1. [La(SO4)(OH)(H2O)6] in aqueous solution, distorted dodecahedral, singlet, ligand bound by 1 sulfuryl O; ligand, in any protonation state: sulfate: B3LYP-D4/C-PCM with no outer waters bond distance between La and the ligand's sulfuryl O 2.556 angstrom, La–OH distance 2.398 angstrom, shortest La–O(water) distance 2.638 angstrom, longest La–OH2 bond length 2.782 angstrom